Calculated properties

Q: What does ωB97X-D3(BJ) give for gaseous Ru(dmbd)⁺ (doublet, cation of: (2,3-dimethylbutadiene)ruthenium)?
A: The shortest center-to-ligand Ru-C distance is 2.070 Å and the largest Ru–C separation between centre and ligand is 2.105 Å.

Q: What does harmonic transition-state theory on optB88-vdW//rev-vdW-DF2 give for dissociation of adsorbed cyclo[CH2CH2CH2CH2CH2] into cyclo[CH2CH2CH2CH2CH]* and H* on Co(0001) (remark: the same calculation in rev-vdW-DF2 missed its lab check on barriers)?
A: The 200 °C forward rate constant, log10(k/s⁻¹) is 3.6, the 300 °C forward rate constant, log10(k/s⁻¹) is 5.1, the 400 °C forward rate constant, log10(k/s⁻¹) is 6.2, the log₁₀(k_−1/s⁻¹), reverse step, per site with θ = 1 for each reacting adsorbate, T = 300 °C is 7.5 and the log10 of the reaction probability per incident gas molecule at 300 °C is -5.4.

Q: What does PBE0-D3(BJ)//ωB97X-D3(BJ) give for the gas-phase dissociative electron attachment e⁻ + Ru(allyl)Br(CO)2 → Ru(allyl)Br(CO)⁻ + CO (remark: not checked against measurements)?
A: The thermochemical threshold Eth(0 K) is -0.44 eV.

Task: estimate the PBE0-D3(BJ)//ωB97X-D3(BJ) result for the gas-phase ion-pair formation e⁻ + Pt(CO)2 → Pt(CO)⁻ + CO⁺ + e⁻ (remark: not checked against measurements).
Answer: thermochemical threshold Eth(0 K) 15.03 eV